Compound; Space group; Case; Functional; Result
tetragonal Fe4Rh5Zn intermetallic; P4/mmm; -; r2SCAN; "lattice constant a 2.995 Å; lattice constant c 14.93 Å; density 9.958 g/cm³; mean distance to the nearest neighbour 2.573 Å"
Lu2RuIr; Fm-3m; -; PBEsol; "density of states within about 0.2 eV of the Fermi level 0.433 states/eV per atom; mean Fermi velocity 7.861 10⁵ m/s; Poisson's ratio (Hill average) 0.298; longitudinal speed of sound in a polycrystal 4.097 km/s; transverse speed of sound in a polycrystal 2.197 km/s; elastic Debye temperature 279.1 K"
trigonal thallium nickel gallium fluoride (TlNiGaF6); P312; -; HSE06; largest spin moment on one atom 1.790 μB
trigonal Pt3TeS3Se2; P3m1; -; r²SCAN+D3(BJ); density of states within about 0.2 eV of the Fermi level 0.143 states/eV per atom
tetragonal ordered Ba0.8Sr0.2O; I4/m; -; HSE06; "theoretical smallest direct gap 3.470 eV; hole mass (harmonic mean over directions) 0.937 m_e"
Mn4CuAgGa2; Pm; on the lattice of V4CuAgGa2; HSE06; net moment 2.0 μB/atom
rhombohedral MnAg2SeO6; R3; -; r2SCAN; energy of formation -0.9 eV/atom
Ga2B2N3As; Imm2; -; r2SCAN; hole mass (harmonic mean over directions) 0.594 m_e